With rev-vdW-DF2, we obtain for NH2NH on Ru(0001) in the presence of preadsorbed Cp (1.9 × 10¹⁴ cm⁻²) (surface cell area 1.59 nm²) a net Bader charge on the adsorbate of -0.32 e, a work function change on adsorption of -0.37 eV and a highest harmonic wavenumber of the adsorbate of 3346 cm-1.